Calculated properties

At the rev-vdW-DF2 level, an ordered monolayer of the silanetriol C6H8O3Si (O-H* + R-Si(OH)3 → O-Si(OH)2R* + H2O, R = phenyl) on hydroxylated monoclinic ZrO2(-111), with 4.5 bridging OH per nm² (2.25 molecules per nm², 1 per cell) (remark: this kind of calculation missed its lab check; the silanes aren't cross-linked; protons moved, so the layer isn't quite the equation's product; includes a rearrangement of the surface) shows a monolayer thickness (top atom of the uncoated surface to top atom of the molecules, excluding H) of 4.1 angstrom. At the HISS level, H interstitial in amorphous Sn-Zn-O (Sn:Zn = 2:1) (mean over sites) (remark: a learned potential made the glass; not checked against measurements) shows a level depth E$_{C}$ − ε(+1/-1) with charge -1 limited to the hydride form of -0.83 eV. According to r2SCAN ΔSCF on r2SCAN+rVV10 geometries, a Cl atom (bonded to Si of the surface) of reacted HCl (split into Cl (on Si) and H (on C)) on bare 4H-SiC(11$\bar{2}$0) (coverage 0.93 per nm²) (remark: other products may be lower) has a BE(Cl 2p3/2) relative to E$_{vac}$ of the surface prior to adsorption (single-line experimental calibration) of 204.06 eV. According to r2SCAN, (100) cleavage with Ti replacing Mo atoms at the fracture plane in cubic molybdenum (Im$\bar{3}$m) (2.52 Ti per nm² or 1 per 4 primitive cells of the plane, neutral cell, cut between atomic planes 1.58 Å apart, with Ti on the relaxed surface after cleaving) (remark: r2SCAN probably overstates the clean faces' magnetism) has a Ti Bader charge of 0.95 e, a shortest titanium-molybdenum distance of 2.647 angstrom and a height h_Ti above the highest host surface atom of 0.13 angstrom. At the HISS level, a rhenium-for-titanium substitution ($\mathrm{Re_{Ti}}$) in antiferrodistortive strontium titanate (net spin 0 μB at charge +3 and 1 μB at charge +2) (remark: depends on the cell's size; may include a distortion of the host itself; such values missed their lab check) shows a Franck–Condon shift d$_{FC}$ in charge state +3, from the geometry of charge state +2 of 1.05 eV, a Huang-Rhys parameter for charge state +3, from the relaxed geometry of charge state +2 of 18, an effective phonon energy at charge +3, +3/+2 configuration coordinate of 49 meV, a Franck–Condon shift d$_{FC}$ in charge state +2, from the geometry of charge state +3 of 1.05 eV, a Huang-Rhys parameter for charge state +2, from the relaxed geometry of charge state +3 of 19 and an effective phonon energy at charge +2, +3/+2 configuration coordinate of 48 meV. At the HSE06 level, the calcium-vacancy pair ($\mathrm{Ca_{Al}}$–$\mathrm{V_{Al}}$) in corundum (alumina) (charge -3, spin 1/2, about C1 symmetry, nucleus: Al with 6 O at 1.83 to 1.98 Å, 1.83 Å from the atom with the most spin) shows an e²qQ/h of ²⁷Al of -4.91 MHz, an EFG asymmetry (V$_{xx}$ − V$_{yy}$)/V$_{zz}$ of 0.58, a Voronoi spin population of the atom of -0.007 electrons, a s-projected spin magnetization within the atom's PAW sphere of -0.003 electrons, an integrated p spin density inside the atomic PAW sphere of -0.005 electrons and an atomic d spin population ρ$_{d}$ (PAW sphere) of -0.001 electrons. According to r2SCAN, an In atom (bonded to 5 O; 3.94 Å from the defect) at an O vacancy holding two H (charge +2; as one H on metal and a hydroxyl; the missing O was bonded to 4 Zn; nearest metals Zn at 1.9 Å, Zn at 1.9 Å, Zn at 2.0 Å, Zn at 2.0 Å and Ga at 3.6 Å) in a-InGaZnO (In:Ga:Zn = 5:1:6) (remark: such values missed their lab check, which had only other elements; a learned potential made the glass) has a ¹¹⁵In NQCC (C_Q) of -210 MHz and an electric-field-gradient (EFG) asymmetry η of 0.67. According to r2SCAN with HSE06 band edges, a rhodium-for-magnesium substitution ($\mathrm{Rh_{Mg}}$) in rutile magnesium fluoride (remark: less sure for a partly filled d or f shell; the host's gap may be too narrow) has an ε(+/0) − E$_{v}$ of 4.69 eV, a donor ionization energy (+/0) of 4.78 eV, an acceptor ionization energy (0/-) of 6.66 eV and an E$_{c}$ − ε(0/-) of 2.80 eV. According to PBE0-D3(BJ)/SMD//B3LYP-D4, the Si-Cl cleavage reaction between the HF$_{2}$⁻ anion and halogen-etched silicon in aqueous media (cluster model: Si(SiH$_{3}$)$_{3}$-Cl) (4 further explicit waters, etchant at 1 mol/L, associative path) (remark: this method missed its lab check) has a Gibbs energy change ΔG for forming the prereaction complex from the separated reactants at 25 °C of 24.3 kJ mol⁻¹, a free energy of the adduct intermediate relative to the isolated reactants at 25 °C of -6.8 kJ mol⁻¹ and a Gibbs energy ΔG of the post-reactive complex relative to the reactants at infinite separation (25 °C) of -16.5 kJ mol⁻¹. At the PBEsol ΔSCF on r2SCAN geometries level, the germanium-nitrogen pair ($\mathrm{Ge_{La}}$–$\mathrm{N_{O}}$) in hexagonal lanthanum oxide (charge +2, on the O site with 4 La at 2.37 to 2.45 Å, atom: N with 1 O at 1.52 Å, 1 Ge at 1.86 Å and 2 La at 2.59 to 2.60 Å, part of the defect) (remark: such values missed their lab check) shows a N 1s binding energy minus that of nitrogen substituting for oxygen in charge state -1 of 3.65 eV. According to harmonic transition-state theory on r2SCAN+rVV10//rev-vdW-DF2, the reaction Rh(acac)(cod)* + O* → Rh(acac)* + cyclo[CH(O)CH2CH2CHCHCH2CH2CH]* on Rh(111) precovered with 7.6 O per nm² (1.57 nm² cell, acac: acetylacetonate, cod: 1,5-cyclooctadiene) (remark: the same calculation in rev-vdW-DF2 missed its lab check on clean surfaces' barriers; the layer rearranges into a higher form than its reference, and a lower one may exist; the layer has a lower arrangement that the search missed; the barrier may be too high, as the path starts above the reactants' lowest state; the search may have missed a lower arrangement of the layer; the barrier may be too low, as DFT didn't follow the whole path; DFT didn't follow the whole path; the slab's lower magnetic state isn't used; may be too fast, as any rise to the separated fragments isn't counted) has a log10 of the forward rate constant in s⁻¹ at 200 °C, per site at unit coverages of -29.5, a log10 of the forward rate constant in s⁻¹ at 300 °C, per site at unit coverages of -22.3 and a log10 of the forward rate constant in s⁻¹ at 400 °C, per site at unit coverages of -17.3. According to DD-PBE0 on HSE06 geometries, the carbon-germanium pair ($\mathrm{C_{O}}$–$\mathrm{Ge_{Ga}}$) in beta-gallium oxide (charge 0, spin 1/2, on the Ga site with 4 O at a mean 1.84 Å and the O site with 3 Ga at a mean 1.87 Å, about C1 symmetry, nucleus: Ga with 1 C at 1.93 Å and 5 O at 1.97 to 2.20 Å, 1.93 Å from the atom with the most spin) (remark: the isotropic part lacks core polarization) has a ⁶⁹Ga isotropic hyperfine coupling of -193 MHz and a ⁶⁹Ga anisotropic hyperfine parameter b (A∥ = a + 2b) of 4.71 MHz. According to TASK on r2SCAN+rVV10 geometries, an MFM capacitor at V = 0 (film: Pca21 HfO$_{2}$ (001), both electrodes: Mo (110)) (8 cation planes thick, bcc Mo strained to fit the film, abrupt single-domain model, polarization counted from cubic fluorite, with 1/2 O added for each outermost cation at its top interface, polarized away from the top interface) (remark: not checked against measurements) has an n-type Schottky barrier shift at the top interface with respect to the stoichiometric case of -0.16 eV. According to LDA, AlN (wurtzite), Ca content 8.33% and Ti content 8.33% of cation sites ((0001) film at +2% biaxial strain, one quasi-random Al40Ca4Ti4N48 cell, uniform polarization reversal through the layered hexagonal structure) (remark: not checked against measurements) has a polarization switching barrier of 189.1 meV per formula unit, a ΔE between final and initial polarization states, E$_{final}$ − E$_{initial}$, with dopants kept on their original sites of 14.5 meV per formula unit and a c-axis spontaneous polarization, half the polarization change on switching of 116.1 μC/cm². At the r2SCAN level, polar Pca2₁ Hf$_{0.5}$Zr$_{0.5}$O$_{2}$ with cation-site Al and anion-site H fractions of 6.25% and 3.12% respectively (stress-free, one quasi-random Hf15Zr15Al2O62H2 cell, single domain, axis 1 the long one and 3 along the polarization as counted from fluorite) (remark: not checked against measurements) shows a piezoelectric charge constant d33 of -1.9 pm/V, a piezoelectric charge constant d31 of -4.3 pm/V, a piezoelectric charge constant d32 of -1.8 pm/V, a piezoelectric charge constant d15 of -4.7 pm/V, a piezoelectric charge constant d24 of 9.0 pm/V and an effective d33,f of a film clamped by its substrate, along c of -3.64 pm/V. At the DD-r2SCAN level, the nitrogen-oxygen pair ($\mathrm{N_{i}}$–$\mathrm{O_{i}}$) in silicon (net spin 1 μB at charge 0 and 0 μB at charge -1) (remark: one charge is never the lowest (negative U)) shows a ΔQ (0/-1) of 2.30 amu^½ Å and a peak atomic displacement for the 0/-1 charge-state pair of 0.29 angstrom. At the r2SCAN ΔSCF on r2SCAN+rVV10 geometries level, a W atom (in Cl3W; bonded to 3 Cl, and to 6 Al of the surface) of the adsorbed product of the step WCl4* → WCl3* + Cl* (earlier: WCl5 dissociates at its bond to Cl) on bare Al(111) slab (coverage 0.91 per nm²) (remark: not checked against measurements; the product may have lower forms; less sure for a transition metal in a compound) shows a XPS chemical shift of W 4f7/2 vs. W bonded to 6 F in WF$_{6}$(g) (adsorbate-free surface work function added) of -11.07 eV, a W 4f7/2 binding-energy shift excluding final-state relaxation, with the pre-adsorption surface work function added (reference: W bonded to 6 F in gas-phase WF$_{6}$) of -6.77 eV and a final-state (FS) term of the W 4f7/2 CLS (ref. W bound to 6 F in WF$_{6}$ gas, adsorbate-free surface WF added) of -4.30 eV. According to PBE0-D3(BJ)/SMD//B3LYP-D4, NH$_{3}$-mediated In–O bond hydrolysis in In(OH)$_{2}$(H$_{2}$O)–OIn(OH)$_{2}$(H$_{2}$O) (In$_{2}$O$_{3}$ cluster model) in water (3 further explicit waters, etchant at 1 mol/L, hydrolysis) (remark: this method missed its lab check; the change with temperature is unreliable; rough, as its top isn't a saddle; the metal has fewer neighbors than in many solids, so may react far more easily than its film; the metal may hold too few waters; ωB97M-V's barriers on metals are below measured ones; forms with a further bridge, which can be much lower, were left out) has a base-10 logarithm of the per-bond Eyring rate in s⁻¹ at 80 °C and an etchant concentration of 1 mol L⁻¹ of 8.4. At the BEEF-vdW on rev-vdW-DF2 geometries level, an ordered monolayer of the thiol C11H24OS (R-SH → RS* + H*, R = 11-hydroxyundecyl, H* on a surface anion) on clean (10$\bar{1}$0) facet of AlN (remark: this kind of calculation missed its lab check) shows a SAM packing density with the lowest energy per adsorbate (2.59 vs 3.24 vs 4.32) of 3.24 molecules/nm². According to r2SCAN+rVV10//rev-vdW-DF2, Ru(CO)$_{4}$ on Ru(0001) with 10.1 preadsorbed O atoms per nm² (1.59 nm² cell) (remark: the same calculation in rev-vdW-DF2 missed its lab check on clean surfaces; a ligand is bound by another atom than usual; an adsorbed state may be short-lived; it may split as it lands; the clean surface's cell may differ in width) has a change in adsorption energy relative to the clean surface (positive = weaker binding) of 1.43 eV. According to HSE06 on r2SCAN geometries, an O atom (bonded to 4 In; 2.95 Å from the defect) at an O vacancy (charge 0; the missing O was bonded to 4 In; nearest metals In at 1.8 Å, In at 1.9 Å, In at 1.9 Å, In at 3.6 Å and In at 3.7 Å) in a-InGaZnO (In:Ga:Zn = 5:1:3) (remark: such values missed their lab check; a learned potential made the glass) has a C_Q(¹⁷O) of 3.50 MHz. According to HISS, the aluminum-carbon pair ($\mathrm{Al_{Si}}$–$\mathrm{C_{Si}}$) in low quartz (silica) (net spin 1 μB at charge 0 and 0 μB at charge -1) (remark: the carrier changes its orbital on the way; one vibration describes it poorly; such barriers missed their lab check, and real ones can be far lower) has a non-radiative hole-capture barrier by Marcus theory, starting from charge state -1 of 0.01 eV. According to ωB97M-V//ωB97X-D3(BJ), gaseous Fe(CO)4(NMe3) (name: tetracarbonyl(trimethylamine)iron) (remark: not checked against measurements; the double hybrid and the other functionals disagree) has an IE_v of 7.17 eV, an adiabatic ionization energy (AIE) of 6.31 eV and an adiabatic electron affinity EA_ad (anion fragments into a weakly bound complex) of 1.07 eV. At the TASK on r2SCAN geometries level, Zn$_{2}$SnO$_{4}$ (P$_{4122}$) with Zr replacing 6.25% of the Zn atoms, i.e. 1.5×10²¹ Zr atoms per cm³ (periodic array of neutral dopants, site beside 6 O, at the undoped r2SCAN lattice, site symmetry 2, no spin-orbit coupling) (remark: not checked against measurements; another form is close in energy, and other methods may prefer it) shows a M$_{rms}$·V$_{cell}$ for dopant scattering of electrons (q = 0.81 Å⁻¹, states 1.69 eV from E$_{c}$) of 33 eV Å³.